Computed values

Crystal & Case & Functional & Result \\
\hline
gaseous Ni(Me-amd)2 & name: bis(N,N'-dimethylacetamidinato)nickel & ωB97X-D3(BJ) & Ni–N interatomic distance (central atom to ligand) 1.917 Å; smallest ∠(N–Ni–N) 69 °; largest ∠N–Ni–N 180 ° \\
the gas-phase protolysis Ni(EtCp)2 + N2H4 → Ni(NH2NH)(EtCp) + EtCpH & EtCpH: 1-ethylcyclopentadiene & ωB97X-D3(BJ) & length of the new nickel–nitrogen bond in the first reaction product 1.85 Å; first-product Mayer bond order for the newly created Ni–N bond 1.46; Hirshfeld charge of Ni in the first product 0.09 e; r_H–C (new bond in product 2) 1.11 Å; Mayer bond order between the newly bonded H and C atoms in the second product 0.92 \\